Crystal; Symmetry; Case; Theory; Remark; Result
CdTe; -; O migration by the interstitial mechanism, zinc-blende, charge 0; RPA+ on HSE06's orbitals; this method missed its lab check; migration barrier (in all three dimensions) 1.01 eV
orthorhombic Sr3SiO; Pnma; (010)-oriented surface, a half layer of Sr termination above SrSi, from the bulk band edges; HSE06; -; electron affinity 1.6 eV